Computed values

Within HSE06, the aluminum–vacancy pair (Al$_{\mathrm{C}}$–V$_{\mathrm{C}}$) in cubic diamond (carbon) (charge 0, spin 1/2, about Cs symmetry, nucleus: C with 3 C at 1.50 to 1.52 Å and 1 Al at 2.02 Å, 3.0 Å from the atom with the most spin, mean of 2 alike) is found to have a carbon-13 contact hyperfine coupling of -39.3 MHz, a ¹³C anisotropic hyperfine parameter b (A∥ = a + 2b) of -15.9 MHz, a net unpaired spin inside the atomic Voronoi polyhedron of -0.139 electrons, a local s-channel spin population (PAW-sphere projection) of -0.008 electrons and a net p-electron spin within the atom's projector augmented-wave sphere of -0.086 electrons.
the reaction Ir(MeCp)(cod)* → Ir(cyclo[CCH2CH2CHCHCH2CH2CH])(MeCp)* + H* on Ir(111) precovered with 5.0 O per nm² (1.61 nm² cell, cod: 1,5-cyclooctadiene) was studied in RPBE//rev-vdW-DF2 (remark: an adsorbate's ring lies on the surface, and has nearly left its metal), where its reverse reaction barrier with respect to separately adsorbed products equals 1.19 eV.
An O atom (bonded to 2 Ga and 1 Zn; 3.84 Å from the defect) at an O vacancy with one H 3.9 Å away (charge -1; as H on metal; the missing O was bonded to 3 Ga; the metals nearest to the vacant site are Ga at 1.3 Å, Ga at 1.5 Å, Zn at 1.8 Å, Zn at 3.2 Å and Zn at 3.3 Å) in amorphous gallium-zinc oxide (1:1 Ga:Zn) was studied in LAK on r2SCAN geometries (remark: such values missed their lab check; a learned potential made the glass; metals trap two of the electrons), where its C_Q(¹⁷O) equals 4.57 MHz.
Within LAK on r2SCAN geometries, an O atom (bonded to 2 In and 1 Ga at 1.84 to 2.31 Å) in amorphous In-Ga-Zn oxide (In:Ga:Zn = 2:1:3) (defect-free, quenched sample 6) (remark: such values missed their lab check; a learned potential made the glass; the sign means little, as η is near 1) is found to have a C_Q(¹⁷O) of -4.67 MHz.
Within r2SCAN, a Ga atom (bonded to 4 O; 3.85 Å from the defect) at an O vacancy holding one H (charge +1; as H on metal; the missing O was bonded to 1 Ga and 3 Zn; nearest metals Ga at 1.8 Å, Zn at 2.1 Å, Zn at 2.6 Å, Zn at 2.8 Å and Ga at 3.2 Å) in amorphous Ga-Zn oxide (Ga:Zn = 1:5) (remark: such values missed their lab check; a learned potential made the glass) is found to have a ⁷¹Ga QCC (C_Q) of 33.8 MHz and a η$_Q$ of 0.67.
a free-standing (101) film of 6 cation layers cut from anatase (I41/amd) TiO2 (2×1 cell, bare, doped with 1 Ta for Ti and 1 N for O per 39 Å² cell, dopants in the outermost cation layer) was studied in PBEsol on r2SCAN+rVV10 geometries (remark: not checked against measurements), where its solution energy (taking up monoclinic TaON and giving off rutile TiO2) equals 0.292 eV per Ta and its Δ(E$_{vac}$,near − E$_{vac}$,far) on doping (faces near to and far from the dopants) equals -0.08 eV.
The reaction O-H* + O-Mn(iPr-amd)* → (O)2Mn* + HiPr-amd (later ligand exchange; following O-H* + Mn(iPr-amd)2 → O-Mn(iPr-amd)* + HiPr-amd; the grafted Mn is bonded to one O and one OH of the surface; iPr-amd = N,N'-diisopropylacetamidinato) on a-SiO$_2$ surface, OH coverage 4.1 nm⁻² (periodic surface cell, 1.45 nm²) was studied in r2SCAN+rVV10 (remark: this method missed its lab check on barriers; a second program differs on some of this step's energies; one patch of a glass that a learned potential made), where its energy barrier equals 0.16 eV, its barrier for the back reaction of the adsorbed products equals 0.53 eV and its overall activation energy, largest rise from any state to a later one, with desorption included equals 1.84 eV.
Within HSE06, N on O's site next to a vacancy of O in θ-Al2O3 [C2/m] (charge 0, spin 1/2, on the O site with 3 Al at a mean 1.83 Å and the O site with 4 Al at a mean 1.93 Å, about Cs symmetry, nucleus: O with 3 Al at 1.75 to 1.88 Å, 1.75 Å from the atom with the most spin, mean of 2 alike) (remark: this charge is never the stable one) is found to have a ¹⁷O principal hyperfine coupling constant (smallest in magnitude) of -26.6 MHz, an intermediate-magnitude principal value of the ¹⁷O hyperfine tensor of -27.1 MHz, an oxygen-17 hyperfine interaction tensor eigenvalue farthest from zero of -45.7 MHz and a core correction A$_{1c}$ to the ¹⁷O Fermi-contact hyperfine coupling of 4.42 MHz.